compound	case	functional	remark	⁹¹Zr dipolar hyperfine term T (A∥ = a_iso + 2T) [MHz]
baddeleyite (zirconium(IV) oxide)	complex formed by fluorine incorporated on the oxygen sublattice and a hydrogen interstitial, charge +1, spin 1/2, on the O site with 3 Zr at a mean 2.09 Å, about C1 symmetry, nucleus: Zr with 7 O at 2.05 to 2.25 Å, 3.34 Å from the atom with the most spin	hybrid DFT (HSE06)	hardly checked against measurements for such a metal; this charge is never the stable one; the orbital term is left out, and may be large; the isotropic part lacks core polarization	0.95